First-principles data

Within r2SCAN, SnZn<sub>2</sub>Zr [No. 123] is found to have a volume per atom of 18 A^3/atom.
Within r2SCAN+rVV10, C<sub>2</sub>H<sub>5</sub>N<sub>3</sub>O<sub>4</sub>S<sub>2</sub> [No. 19] is found to have a 2p-projected electron count per C site in the occupied bands of 2.4, a mean energy of the filled carbon 2p states measured from the valence band edge of -5.61 eV, a 1s-projected electron count per H site in the occupied bands of 0.5, a mean energy of the filled hydrogen 1s states measured from the valence band edge of -8.04 eV, a 2p-projected electron count per O site in the occupied bands of 4.9 and a mean energy of the filled oxygen 2p states measured from the valence band edge of -3.57 eV.
InRh<sub>4</sub>S<sub>8</sub> [No. 216] was studied in r2SCAN, where its lightness in the CIE L*a*b* color space equals 69, its a* value equals -4, its CIE b* equals -1 and its CIELAB chroma equals 4.
LuNiO<sub>3</sub> [No. 14] was studied in r2SCAN+U, where its mean Bader basin volume V<sub>Bader</sub> of Lu equals 11.2 Å^3, its mean Bader basin volume V<sub>Bader</sub> of Ni equals 7.3 Å^3 and its mean Bader basin volume V<sub>Bader</sub> of O equals 11.0 Å^3.
Within r2SCAN, Ca<sub>3</sub>Na<sub>2</sub>O<sub>9</sub>Ta<sub>2</sub> [No. 155] is found to have a conduction-band effective mass of 0.88 m_0.
Within r2SCAN+rVV10, Ca<sub>6</sub>PtRh [No. 38] is found to have an intensity reflection coefficient at 450 nm of 48 %, an intensity reflection coefficient at 550 nm of 54 %, an intensity reflection coefficient at 633 nm of 60 % and an intensity reflection coefficient at 650 nm of 61 %.
KCu2IBr2 [P21/m] was studied in r2SCAN+rVV10, where its Bader partial charge averaged over K sites equals 0.85 e, its Bader partial charge averaged over Cu sites equals 0.41 e, its Bader partial charge averaged over I sites equals -0.37 e and its Bader partial charge averaged over Br sites equals -0.65 e.
Within r2SCAN, MgTaRu2 [Fm-3m] is found to have an ε<sub>1</sub> at 633 nm of 11 and a dielectric loss factor ε″ at 633 nm wavelength of 24.
VTeI [P21/m] was studied in r2SCAN+rVV10, where its heat of formation equals -0.6 eV per atom.
AlGaZn<sub>2</sub> [No. 51] was studied in r2SCAN, where its heat of formation equals 0.1 eV per atom.
I<sub>3</sub>P<sub>2</sub>SbSr<sub>6</sub> [No. 12] was studied in r2SCAN+rVV10, where its volume per atom equals 36 A^3/atom.
Within r2SCAN, CInNbTa [No. 187] is found to have a 5d-projected electron count per Ta site in the occupied bands of 3.9, a centroid of the occupied Ta 5d PDOS (E<sub>F</sub> = 0) of -3.48 eV, a 4d-projected electron count per Nb site in the occupied bands of 4.1, a centroid of the occupied Nb 4d PDOS (E<sub>F</sub> = 0) of -3.19 eV, a 5s-projected electron count per In site in the occupied bands of 1.1 and a centroid of the occupied In 5s PDOS (E<sub>F</sub> = 0) of -6.24 eV.